Calculated properties

LAK on r2SCAN geometries run on amorphous In-Ga-Zn oxide (In:Ga:Zn = 2:1:1), In atom (bonded to 6 O; 3.60 Å from the defect) at interstitial H (charge -1; as a hydroxyl; nearest metals Zn at 2.4 Å, Ga at 2.9 Å, In at 2.9 Å, In at 2.9 Å and In at 3.0 Å) (remark: such values missed their lab check, which had only other elements; a learned potential made the glass; it may ionize in a larger cell; metals trap two of the electrons, and in HSE06 such forms are almost never as stable as charge +1) finished: quadrupole coupling C_Q of ¹¹⁵In = 221 MHz
LAK on r2SCAN geometries run on amorphous 10:1:1 indium-gallium-zinc oxide, In atom (bonded to 6 O; 3.27 Å from the defect) at interstitial H (charge +1; as a hydroxyl; nearest metals In at 2.6 Å, In at 2.7 Å, In at 2.7 Å, Ga at 2.9 Å and In at 3.0 Å) (remark: such values missed their lab check, which had only other elements; a learned potential made the glass) finished: quadrupole coupling C_Q of ¹¹⁵In = 224 MHz
LAK on r2SCAN geometries run on amorphous 1:2:1 indium-gallium-zinc oxide, In atom (bonded to 6 O; 3.02 Å from the defect) at interstitial H (charge -1; as a hydroxyl; nearest metals Ga at 2.4 Å, In at 2.5 Å, Ga at 2.8 Å, Ga at 2.9 Å and In at 3.0 Å) (remark: such values missed their lab check, which had only other elements; a learned potential made the glass; it may ionize in a larger cell; metals trap two of the electrons, and in HSE06 such forms are almost never as stable as charge +1; includes a lasting rearrangement of the glass) finished: quadrupole coupling C_Q of ¹¹⁵In = 224 MHz
HSE06 on r2SCAN geometries run on amorphous oxide of In and Zn in the atomic ratio 5:1, In atom (bonded to 6 O at 2.10 to 2.30 Å), defect-free quenched configuration #1 (remark: such values missed their lab check, which had only other elements; a learned potential made the glass) finished: quadrupole coupling C_Q of ¹¹⁵In = -185 MHz